Computed values

Within r2SCAN, Be1 Cd1 Se2 (I-42d) (at 600 K) is found to have a lattice thermal conductivity of 3.2 W/(m K), an isotopically pure lattice thermal conductivity of 3.2 W/(m K), a lattice thermal conductivity in 100 nm grains of 1.8 W/(m K), a lattice thermal diffusivity of 1.8 mm²/s, an isochoric heat capacity of 1.81 MJ/(m³ K) and a heat capacity weighted anharmonic linewidth percent of frequency of 2.3.
Within r2SCAN+rVV10, Ag1 Rb2 S4 V1 (Fddd) (at 300 K) is found to have a lattice thermal conductivity of 0.45 W/(m K), an isotopically pure lattice thermal conductivity of 0.45 W/(m K), a lattice thermal conductivity in 100 nm grains of 0.40 W/(m K), a lattice thermal diffusivity of 0.33 mm²/s, an isochoric heat capacity of 1.38 MJ/(m³ K) and a heat capacity weighted anharmonic linewidth percent of frequency of 7.4.
terbium chromite (TbCrO3) (Pnma) (at 300 K) was studied in r2SCAN+U, where its lattice thermal conductivity equals 9.7 W/(m K), its isotopically pure lattice thermal conductivity equals 9.8 W/(m K), its lattice thermal conductivity in 100 nm grains equals 5.1 W/(m K), its lattice thermal diffusivity equals 3.4 mm²/s, its isochoric heat capacity equals 2.87 MJ/(m³ K) and its heat capacity weighted anharmonic linewidth percent of frequency equals 1.4.
Within r2SCAN, SrRu2O6 (P63/mcm) (at 600 K) is found to have a lattice thermal conductivity (a) of 4.4 W/(m K), a lattice thermal conductivity (b) of 4.4 W/(m K) and a lattice thermal conductivity (c) of 2.3 W/(m K).
Within r2SCAN, Cu2CdSiTe2S2 (Fmm2) (at 300 K) is found to have a lattice thermal conductivity (a) of 2.6 W/(m K), a lattice thermal conductivity (b) of 2.6 W/(m K) and a lattice thermal conductivity (c) of 1.9 W/(m K).
Within r2SCAN+rVV10, Co1 Ge1 Te3 (R-3) (at 600 K) is found to have a lattice thermal conductivity of 5.0 W/(m K), an isotopically pure lattice thermal conductivity of 5.0 W/(m K), a lattice thermal conductivity in 100 nm grains of 2.8 W/(m K), a lattice thermal diffusivity of 3.1 mm²/s, an isochoric heat capacity of 1.59 MJ/(m³ K) and a heat capacity weighted anharmonic linewidth percent of frequency of 3.5.
K2 Pt1 S2 (Immm) (at 300 K) was studied in r2SCAN, where its lattice thermal conductivity (a) equals 8.0 W/(m K), its lattice thermal conductivity (b) equals 1.8 W/(m K) and its lattice thermal conductivity (c) equals 1.8 W/(m K).
Within r2SCAN+rVV10, SnB2O3F2 (P31m) (at 600 K) is found to have a lattice thermal conductivity of 5.6 W/(m K), an isotopically pure lattice thermal conductivity of 5.7 W/(m K), a lattice thermal conductivity in 100 nm grains of 4.2 W/(m K), a lattice thermal diffusivity of 1.6 mm²/s, an isochoric heat capacity of 3.42 MJ/(m³ K) and a heat capacity weighted anharmonic linewidth percent of frequency of 2.4.
Within r2SCAN+U+rVV10, K4MnBr6 (R-3c) (at 300 K) is found to have a lattice thermal conductivity (a) of 0.45 W/(m K), a lattice thermal conductivity (b) of 0.45 W/(m K) and a lattice thermal conductivity (c) of 0.63 W/(m K).
Ba1 Bi1 F1 Mg1 (P4/nmm) (at 600 K) was studied in r2SCAN+rVV10, where its lattice thermal conductivity (a) equals 2.0 W/(m K), its lattice thermal conductivity (b) equals 2.0 W/(m K) and its lattice thermal conductivity (c) equals 1.4 W/(m K).
Within r2SCAN, β-zinc molybdate (at 300 K) is found to have a lattice thermal conductivity of 3.6 W/(m K), an isotopically pure lattice thermal conductivity of 3.6 W/(m K), a lattice thermal conductivity in 100 nm grains of 3.1 W/(m K), a lattice thermal diffusivity of 1.3 mm²/s, an isochoric heat capacity of 2.85 MJ/(m³ K) and a heat capacity weighted anharmonic linewidth percent of frequency of 3.1.
Sr2(CN2)F2 (P-3m1) (at 600 K) was studied in r2SCAN, where its lattice thermal conductivity equals 2.0 W/(m K), its isotopically pure lattice thermal conductivity equals 2.0 W/(m K), its lattice thermal conductivity in 100 nm grains equals 1.8 W/(m K), its lattice thermal diffusivity equals 0.92 mm²/s, its isochoric heat capacity equals 2.22 MJ/(m³ K) and its heat capacity weighted anharmonic linewidth percent of frequency equals 7.4.
Ga1 Mo1 O6 Sn1 (P42nm) (at 300 K) was studied in r2SCAN+U, where its lattice thermal conductivity (a) equals 14 W/(m K), its lattice thermal conductivity (b) equals 14 W/(m K) and its lattice thermal conductivity (c) equals 15 W/(m K).
double perovskite Ca2ScNbO6 (at 600 K) was studied in r2SCAN, where its lattice thermal conductivity equals 2.9 W/(m K), its isotopically pure lattice thermal conductivity equals 2.9 W/(m K), its lattice thermal conductivity in 100 nm grains equals 2.6 W/(m K), its lattice thermal diffusivity equals 0.90 mm²/s, its isochoric heat capacity equals 3.18 MJ/(m³ K) and its heat capacity weighted anharmonic linewidth percent of frequency equals 5.7.
Within r2SCAN+rVV10, Bi6MnSe10 (R-3m) (at 300 K) is found to have a lattice thermal conductivity of 1.6 W/(m K), an isotopically pure lattice thermal conductivity of 1.7 W/(m K), a lattice thermal conductivity in 100 nm grains of 1.3 W/(m K), a lattice thermal diffusivity of 1.1 mm²/s, an isochoric heat capacity of 1.45 MJ/(m³ K) and a heat capacity weighted anharmonic linewidth percent of frequency of 3.6.
Within r2SCAN, La1 O6 Pt1 Sr2 (P21/c) (at 600 K) is found to have a lattice thermal conductivity of 1.4 W/(m K), an isotopically pure lattice thermal conductivity of 1.4 W/(m K), a lattice thermal conductivity in 100 nm grains of 1.2 W/(m K), a lattice thermal diffusivity of 0.51 mm²/s, an isochoric heat capacity of 2.66 MJ/(m³ K) and a heat capacity weighted anharmonic linewidth percent of frequency of 7.7.
BaLa2O4 (Fd-3m) (at 300 K) was studied in r2SCAN, where its lattice thermal conductivity equals 7.0 W/(m K), its isotopically pure lattice thermal conductivity equals 7.1 W/(m K), its lattice thermal conductivity in 100 nm grains equals 3.8 W/(m K), its lattice thermal diffusivity equals 4.0 mm²/s, its isochoric heat capacity equals 1.78 MJ/(m³ K) and its heat capacity weighted anharmonic linewidth percent of frequency equals 2.9.
Within r2SCAN, lithium hexafluorostannate (Li2SnF6) (P42/mnm) (at 300 K) is found to have a lattice thermal conductivity of 2.6 W/(m K), an isotopically pure lattice thermal conductivity of 2.6 W/(m K), a lattice thermal conductivity in 100 nm grains of 2.3 W/(m K), a lattice thermal diffusivity of 0.86 mm²/s, an isochoric heat capacity of 3.04 MJ/(m³ K) and a heat capacity weighted anharmonic linewidth percent of frequency of 5.8.
Ge1 Te4 Zr1 (Cmc21) (at 300 K) was studied in r2SCAN+rVV10, where its lattice thermal conductivity equals 3.7 W/(m K), its isotopically pure lattice thermal conductivity equals 3.8 W/(m K), its lattice thermal conductivity in 100 nm grains equals 2.3 W/(m K), its lattice thermal diffusivity equals 2.8 mm²/s, its isochoric heat capacity equals 1.34 MJ/(m³ K) and its heat capacity weighted anharmonic linewidth percent of frequency equals 1.4.
Within r2SCAN, Ga1 O6 Pd1 Te1 (C2/c) (at 300 K) is found to have a lattice thermal conductivity of 13 W/(m K), an isotopically pure lattice thermal conductivity of 13 W/(m K), a lattice thermal conductivity in 100 nm grains of 7.6 W/(m K), a lattice thermal diffusivity of 4.6 mm²/s, an isochoric heat capacity of 2.78 MJ/(m³ K) and a heat capacity weighted anharmonic linewidth percent of frequency of 1.1.
Within r2SCAN+U, Ni2 O4 Zn1 (I41/a) (at 300 K) is found to have a lattice thermal conductivity of 22 W/(m K), an isotopically pure lattice thermal conductivity of 23 W/(m K), a lattice thermal conductivity in 100 nm grains of 11 W/(m K), a lattice thermal diffusivity of 7.0 mm²/s, an isochoric heat capacity of 3.15 MJ/(m³ K) and a heat capacity weighted anharmonic linewidth percent of frequency of 1.0.
Co1 Li2 O8 W2 (P-1) (at 300 K) was studied in r2SCAN+U, where its lattice thermal conductivity (a) equals 5.5 W/(m K), its lattice thermal conductivity (b) equals 4.8 W/(m K) and its lattice thermal conductivity (c) equals 4.4 W/(m K).
Ba1 Cu1 Se3 Y1 (Cmcm) (at 300 K) was studied in r2SCAN+rVV10, where its lattice thermal conductivity (a) equals 3.3 W/(m K), its lattice thermal conductivity (b) equals 1.6 W/(m K) and its lattice thermal conductivity (c) equals 1.9 W/(m K).
BaSi2As2 (P42mc) (at 300 K) was studied in r2SCAN+rVV10, where its lattice thermal conductivity equals 2.7 W/(m K), its isotopically pure lattice thermal conductivity equals 2.7 W/(m K), its lattice thermal conductivity in 100 nm grains equals 1.4 W/(m K), its lattice thermal diffusivity equals 1.8 mm²/s, its isochoric heat capacity equals 1.50 MJ/(m³ K) and its heat capacity weighted anharmonic linewidth percent of frequency equals 1.1.